When Hf3ZrFe8 (R3m, No. 160) is calculated with r²SCAN, the net magnetic moment is 1.22 μB per atom. We ran r²SCAN on Co6PtNi (C2/m) (+1.2% uniaxial strain along [100]) and found that its net magnetic moment is 1.54 μB per atom. When Ba2RuFeO6 (Fm-3m, No. 225) is calculated with WC, the net magnetic moment is 0.63 μB per atom. When SrRuTeO6 (P-31c, No. 163) is calculated with N12, the net magnetic moment is 0.22 μB per atom. We ran r2SCAN+rVV10 on Mn3As2O8 (P-1, No. 2) (remark: not the ground state) and found that its net magnetic moment is 1.15 μB per atom. We ran GGA-PBEsol on Ti3Cu2In3 (P-62m) (-0.8% biaxial strain in the (0001) plane) and found that its net magnetic moment is 0.05 μB per atom. We ran GGA-PBEsol on Ni7Ag (Fmm2, No. 42) and found that its net magnetic moment is 0.49 μB per atom. We ran HLE17 on NpAu2Ge2 (I4/mmm) (+0.75% uniaxial strain along [100]) (remark: not the ground state; doubtful: the cells may be in different spin or electronic states, so their differences needn't come from the stated change) and found that its net magnetic moment is 0.92 μB per atom. When Co2P2O7 (C2/m) is calculated with r²SCAN, the net magnetic moment is 0.55 μB per atom. We ran HSE on BaMoSe3 (P63/mmc, No. 194) and found that its net magnetic moment is 0.32 μB per atom. When Ni2PdAl (P4/mmm, No. 123) is calculated with r²SCAN, the net magnetic moment is 0.21 μB per atom. We ran BLYP on MgFeSn (P4/nmm, No. 129) (↑↓↑↓ spin order) and found that its net magnetic moment is 0.00 μB per atom. When TaNiCo2 (P4/mmm, No. 123) is calculated with PBEsol+SOC, the net magnetic moment is 0.19 μB per atom. When Rb2FeF5 (P4/mmm, No. 123) (uniaxial [001] strain of -3%) is calculated with HSE, the net magnetic moment is 0.00 μB per atom. When MnAu2Al (Pmmm, No. 47) is calculated with r²SCAN, the net magnetic moment is 0.00 μB per atom. In experiments on MnAu2Al (Fm-3m), the saturation moment per atom is 0.775 μB. When Y5CoHg4 (P4/mmm, No. 123) (pressurized to 0.5 GPa) is calculated with r²SCAN, the net magnetic moment is 0.07 μB per atom. When Co3RuAg6Cu6 (Pm, No. 6) ([100] axis strained by +1%, remaining dimensions unchanged) is calculated with GGA-PBEsol, the net magnetic moment is 0.33 μB per atom. We ran mBEEF on HfVO4 (P-421m, No. 113) (lattice parameters set to HfNbO4 values) (remark: doubtful: the cell isn't fully relaxed) and found that its net magnetic moment is 0.17 μB per atom. When CrAsSiO (Pmma, No. 51) is calculated with LDA, the net magnetic moment is 0.59 μB per atom. We ran HSE on Ag2Li2RhO4 (C2/m, No. 12) and found that its net magnetic moment is 0.11 μB per atom. We ran GGA-PBEsol on MnPtPdCu (F-43m, No. 216) (remark: not the ground state) and found that its net magnetic moment is 1.08 μB per atom. When Fe13Ge3 (Pm-3m) (+3% uniaxial strain along [111], other dimensions held) is calculated with GGA-PBEsol, the net magnetic moment is 1.61 μB per atom. We ran GGA-PBEsol on NbCo6Ag5 (Cmmm, No. 65) and found that its net magnetic moment is 0.59 μB per atom. We ran HSE on NiSbO2 (C2221) (spins ferromagnetic) and found that its net magnetic moment is 0.25 μB per atom. When Co4NiAg3 (R-3m, No. 166) is calculated with TM, the net magnetic moment is 0.94 μB per atom. We ran TM on TaMnNi6 (P4/mmm) and found that its net magnetic moment is 0.55 μB per atom. We ran r²SCAN on Ru3NiCo3 (R3m, No. 160) and found that its net magnetic moment is 1.08 μB per atom. When Ti2ZrMoTe8 (P2/m, No. 10) is calculated with rVV10, the net magnetic moment is 0.10 μB per atom. When TiCu2 (Cmcm, No. 63) is calculated with LDA, the net magnetic moment is 0.23 μB per atom. We ran HSE on V2Nb2O7 (C2/m, No. 12) (lattice parameters set to V2Ti2O7 values) and found that its net magnetic moment is 0.40 μB per atom. We ran r²SCAN on Ta2Fe3Al (P4/mmm) and found that its net magnetic moment is 0.18 μB per atom. When Hf4ZrCo5 (P4/mmm, No. 123) is calculated with GGA-PBEsol, the net magnetic moment is 0.31 μB per atom.